Task: estimate the PBEsol on r2SCAN+rVV10 geometries result for an unsupported 8-cation-layer ZrO2 (100) slab cleaved from the tetragonal P42/nmc phase (Miller indices referred to a 3.6 × 3.6 × 5.2 Å cell, NH substituted for O, 1 per 37 Å² surface cell on each side) (remark: not checked against measurements; it may have no barrier to the lower form; sensitive to the arrangement of H; only metastable).
Answer: magnitude of the vacuum-level step across the film 0.00 eV